atomic O adsorbed on Ir(111) precovered with 1.9 acac per nm², 1.61 nm² cell, acac: acetylacetonate / r2SCAN+rVV10//rev-vdW-DF2 (remark: the same calculation in rev-vdW-DF2 missed its lab check on clean surfaces; the clean surface's cell may differ in width) / adsorption energy difference from the bare surface (positive if weaker): 0.02 eV
m-ZrO2, C_O center, charge +2, spin 1, on the O site with 3 Zr at a mean 2.09 Å, about C1 symmetry, nucleus: Zr with 6 O at 2.03 to 2.32 Å and 1 C at 2.44 Å, 2.44 Å from the atom with the most spin / PBEsol on HSE06 geometries (remark: this charge is never the stable one; the ground state is unsure; the isotropic part is numerically unsure by about 3 MHz; the isotropic part lacks core polarization) / ⁹¹Zr Fermi contact term A_iso: -24.3 MHz
otherwise passivated Si(001)-(2×1):Cl surface, reaction Ge2H6(g) → Ge2H5* + H* (dissociative adsorption) at the two atoms of one dimer (bare Si and bare Si), 2.36 nm² cell / transition-state theory on rev-vdW-DF2//r2SCAN+rVV10 (remark: r2SCAN+rVV10 missed its lab check on barriers) / lg(k/s⁻¹) for passage over the barrier from the adsorbed state at 1000 °C: 11.8
2H-MoS2 [P63/mmc], interstitial H / HSE (remark: a charge may not be stable; not checked against measurements) / ε(+/0) − Ev: 0.96 eV / Ec − ε(+/0): 0.49 eV / ε(0/−) − Ev: 1.18 eV / Ec − ε(0/−): 0.26 eV
decomposition of chemisorbed or physisorbed CH2CH to surface-bound CH2C and H on Al/Sc-terminated Al3Sc(111) / rev-vdW-DF2 (remark: not checked against measurements) / ΔE_rxn (species adsorbed separately): -0.10 eV
gas-phase reaction Zr(NHtBu)(OMe)3 → Zr(NH2)(OMe)3 + Me2C=CH2 / CCSD(T)//PBE0-D3(BJ) (remark: not checked against measurements) / ΔH‡ (298 K), one step: 289.6 kJ mol⁻¹
vacancy-compensated Ba-doped Pca2₁ ZrO2, Ba on 3.12% of cation sites and vacancies on 1.56% of O sites, clamped to the polar phase's (111) plane at 0% biaxial strain, in its own lowest orientation, one quasi-random Zr31BaO63 cell / r²SCAN (remark: not checked against measurements) / energy relative to the polar orthorhombic Pca2_1 film: 0.0 meV per formula unit
aqueous cleavage of the B-O bond of B(OH)2-OPO(OH)2 (a cluster model of borophosphosilicate glass) by F⁻, 3 further explicit waters, etchant at 1 mol/L, associative path / LC-ωPBE-D3(BJ)/SMD//B3LYP-D4 (remark: this method missed its lab check) / reactant-complex free energy at 25 °C, referenced to the free reactants: -25.0 kJ mol⁻¹ / ΔG_TS1 referenced to the separate reactants (B–F bond making and H transfer, T = 25 °C): 5.3 kJ mol⁻¹ / Gibbs free energy change for forming the intermediate adduct from the separated reactants at 25 °C: -35.6 kJ mol⁻¹ / ΔG_TS2 relative to the free reactants (B-O breaking, T = 25 °C): 3.0 kJ mol⁻¹ / ΔG(separated reactants → product complex) at 25 °C: -33.2 kJ mol⁻¹
rutile cell of 8 TiO2 formula units with 1 Ti replaced with Al and 1 H inserted interstitially, lowest arrangement found, (110) film clamped to the lattice of RuO2, space group P1, the ideal rutile cell's axes a ≤ b, single domain at 0 K and fixed strain / r2SCAN+rVV10 with PBEsol's Born charges and ε∞ (remark: this method missed its lab check; a very soft mode makes the permittivity uncertain normal to the film; the cell is polar, so this may be a frozen ferroelectric's response; undoped rutile TiO2 comes out much too soft) / smallest principal value of the zero-frequency dielectric tensor: 56.5 / intermediate principal static relative permittivity: 154 / maximum principal static relative permittivity: 238
one Al atom on free-standing monolayer 1H-MoS2 with a 21.8° tilt boundary of pentagons and heptagons, with Mo-Mo bonds / HSE06+rVV10 on r2SCAN+rVV10 geometries (remark: the same calculation in r2SCAN+rVV10 missed its lab check) / adsorption energy at the most stable site, relative to the isolated atom (positive = bound): 4.40 eV / ΔE at the most stable site, relative to an adatom on the defect-free sheet: -2.72 eV
gas-phase dissociative ionization e⁻ + Ni(CO)2(PMe3) → Ni(CO)2⁺ + PMe3 + 2 e⁻ / B2GP-PLYP-D3(BJ)//ωB97X-D3(BJ) (remark: not checked against measurements; the double hybrid and the other functionals disagree) / thermodynamic threshold (T = 0 K): 10.92 eV
gas-phase reaction e + Ge(CF3) → CF3⁺ + Ge + 2e / PBE0-D3(BJ)//ωB97X-D3(BJ) (remark: not checked against measurements; an atom's spin-orbit lowering may be too small) / thermodynamic threshold (T = 0 K): 11.56 eV
single gas-phase pair of neutral Co and Bi atoms, lowest electronic state found, positive if the Bi end is positive / scalar-relativistic r2SCAN / dipole moment at a separation of 0.35 Å: -2.55 D / dipole moment at a separation of 0.4 Å: -1.61 D / dipole moment at a separation of 0.45 Å: -2.24 D / dipole moment at a separation of 0.5 Å: -2.57 D / dipole moment at a separation of 0.6 Å: -1.06 D / dipole moment at a separation of 0.7 Å: 0.42 D
monoclinic InGaZnO4 [No. 10], Mn_Ga center, with its cations ordered, in its lowest form at each charge / DD-r2SCAN (remark: the supercell may bias an open shell's anisotropy; not checked against measurements) / lowest eigenvalue of the elastic dipole tensor in charge state +1, with the Fermi level at the VBM (positive for lattice expansion): -1.8 eV / P2 (principal elastic dipole components ordered P1 ≤ P2 ≤ P3, positive = expansive), q = +1, EF = E_VBM: 1.0 eV / highest principal component of the elastic dipole tensor, P_max (charge state +1, Fermi level at the valence band maximum, positive for expansion of the host): 2.0 eV
single interstitial Zn atom in a-SiO2, mean over cells' lowest sites / HSE06 on r2SCAN geometries (remark: not checked against measurements; a learned potential made the glass) / ε(2+/0) − Ev: 3.22 eV
Ta(HBr)(NH2)Br2/ε-TaN(10-11) (N-terminated surface) / r2SCAN+rVV10//rev-vdW-DF2 (remark: the same calculation in rev-vdW-DF2 missed its lab check; some starts fell apart, so it may be short-lived) / formation energy (reference phases: Ta(s), HBr(g), NH3(g), H2(g)): -6.10 eV
beta-Ga2O3 (C2/m) containing 3.2×10²¹ lanthanum atoms per cubic centimeter in place of 8.33% of its gallium atoms, periodic array of neutral dopants, site beside 6 O, at the undoped r2SCAN lattice, site symmetry m / r²SCAN (remark: not checked against measurements) / mean NN distance dNN of La: 2.335 Å / minimum nearest-neighbour distance of La: 2.234 Å / longest La nearest-neighbor bond length: 2.428 Å / La offset from the regular lattice position: 0.41 Å / average bond length of the replaced host atom before doping: 1.998 Å
polar orthorhombic (Pca21) Hf0.5Zr0.5O2 with C on 6.25% of the cation sites, stress-free, one quasi-random Hf15Zr15C2O64 cell, single domain, axis 1 the long one and 3 along the polarization as counted from fluorite / DFT-LDA (remark: not checked against measurements) / elastic stiffness C44: 77 GPa / elastic stiffness C55: 81 GPa / elastic stiffness C66: 111 GPa
substitutional Si at the C site near the interface between SiO2 and the polar faces of 4H-SiC, 6.4 Å into the 4H-SiC from interface 1, the Si face, (0001), of 4H-SiC against SiO2, at a site bonded to 4 Si / HSE (remark: one site in one model) / total spin magnetisation in charge state 0: 0.00 μ_B / shortest bond length of the Si atom, to Si, charge state 0: 2.151 Å / Q(Si) from IAO analysis, charge state 0: -0.25 e
gadolinium-doped wurtzite GaN (16.7% of cation sites), (0001) film at 0% biaxial strain, one quasi-random Ga40Gd8N48 cell, lowest unconstrained path found for polarization reversal in 48 formula units / r²SCAN (remark: not checked against measurements) / ΔEsw (switching barrier): 87.9 meV per formula unit
the reaction CHCHO* + O* → CCHO* + OH* on Mo(321) / harmonic transition-state theory on rev-vdW-DF2 (remark: this method missed its lab check on barriers) / log10 k_fwd (s⁻¹ per site, unit coverages) at 200 °C: 2.3 / log10 k_fwd (s⁻¹ per site, unit coverages) at 300 °C: 4.1 / log10 k_fwd (s⁻¹ per site, unit coverages) at 400 °C: 5.4 / log10 of the reverse rate constant in s⁻¹ at 300 °C, per site at unit coverages: 4.8
atomic Cl adsorbed on amorphous Al2O3 with 7.2 OH per nm², coverage 0.90 per nm² / rev-vdW-DF2//r2SCAN+rVV10 (remark: not checked against measurements; one small patch, and a learned potential made the glass; the surface is metastable, as it has a lower form; a bond of the surface opens) / electronic adsorption energy ΔE_ads, exothermic negative: -1.12 eV / energy of adsorption from half an isolated Cl2 molecule: 0.30 eV
first intermediate formed when H2PO4⁻ cleaves the Si-N bond of Si(NH2)3-NH2 (a silicon nitride model cluster) in water, 3 further explicit waters, etchant at 1 mol/L, associative path; at this point: adduct / ωB97M-V/SMD//B3LYP-D4 / Wiberg bond order (WBO) of the silicon–nitrogen bond to the leaving group: 0.72 / IAO atomic charge at the Si centre: 1.72 e / IAO atomic charge on the departing N atom: -1.00 e / Si-O WBO (newly formed bond): 0.54
gas-phase reaction WCl5(NH2Me) → WCl5 + MeNH2 / a collision-limit estimate on PBE0-D3(BJ) (remark: not checked against measurements; spin-orbit coupling is treated only roughly) / log10(k∞,max/s⁻¹) at 200 °C: 4.1 / log10(k∞,max/s⁻¹) at 300 °C: 6.6 / log10(k∞,max/s⁻¹) at 400 °C: 8.2